Simulation summary

hybrid DFT (HSE06) gives LiNbO2 (P63/mmc) (-3.6% uniaxial strain along [11-20]) an electron effective mass of 1.26 m_e.
DFT (PBEsol) predicts that NaCuMnSe2 (Cm) (+0.8% biaxial strain in the (001) plane) has a volume of 20 Å³/atom.